Task: estimate the PBEsol on HSE06 geometries result for an iron interstitial in beta-Si3N4 (charge 0, spin 1, about S6 symmetry, nucleus: N with 3 Si at 1.74 to 1.75 Å, 2.48 Å from the atom with the most spin, mean of 6 alike).
Answer: isotropic ¹⁴N hyperfine coupling a 2.63 MHz, axial ¹⁴N hyperfine coupling b (A∥ = a + 2b) 0.77 MHz, quadrupole coupling eQVzz/h of ¹⁴N -1.46 MHz and net spin on the atom (in its Voronoi cell) 0.011 electrons